Within r²SCAN, 1L NbOClBr (NbOI$_{2}$ prototype) with alternating Cl and Br bridges and Cl-bridged metal dimers (in a form with no polar shift, on its own relaxed lattice) (remark: not checked against measurements) is found to have an energy referenced to the polar configuration of 24.49 meV per 8-atom cell.
1L TaOFCl (NbOI$_{2}$ prototype) with alternating Cl and F bridges and Cl-bridged metal dimers (in a form with the metals paired across the other halogen, from a polar start, on its own relaxed lattice) was studied in r²SCAN (remark: not checked against measurements; it has no polar well), where its energy referenced to the polar configuration equals 760.52 meV per 8-atom cell.
Within r²SCAN+rVV10, monolayer ZrOI2 in the NbOI2 structure (nonpolar reference, fully relaxed) (remark: not checked against measurements; it has no polar well) is found to have an energy referenced to the polar configuration of 0.0 meV per 8-atom cell.